formula & symmetry & system & functional & result \\
\hline
tetragonal La3Sc3Hg2C2 & P-4m2 & with the lattice vectors of La3Sc3Tl2C2 & GGA-PBEsol & mean distance to the nearest neighbour 2.548 Å; mean distance from the Hg site to its 12 nearest neighbours 3.426 Å \\
CdCl2 & Pnnm & on the lattice of CaCl2 & GGA-PBEsol & mean distance to the nearest neighbour 2.674 Å; mean distance from the Cd site to its 6 nearest neighbours 2.703 Å \\
orthorhombic Ba3HfZr2O9 & Cmmm & (001) in-plane biaxial strain of +3%, no out-of-plane cell relaxation & GGA-PBEsol & mean distance to the nearest neighbour 2.291 Å; shortest distance from O to its first shell of neighbours 2.089 Å; longest distance from O to its first shell of neighbours 2.166 Å \\
trigonal PtBi2 & P31m & (0001) in-plane biaxial strain of +2.4%, no out-of-plane cell relaxation & GGA-PBE & mean distance to the nearest neighbour 2.822 Å; shortest distance from Bi to its first shell of neighbours 2.771 Å; longest distance from Bi to its first shell of neighbours 2.881 Å \\